1. C5H5NO3S (P21/c), at 6 GPa: DD-RSH-CAM theoretical minimum direct energy gap 5.398 eV
2. PdNi2Sn (P4/mmm): GGA-PBEsol (remark: without LO-TO splitting) highest Γ-point phonon frequency 249 cm-1
3. Au7Ni2In2 (Immm, orthorhombic): GGA-PBEsol electronic density of states near the Fermi level (within about 0.4 eV) 0.472 states/eV per atom
4. strontium aluminum niobate (Fm-3m, cubic), uniaxial strain ∥ [111]: +3.6%: r²SCAN volume per atom 12 Å³ per atom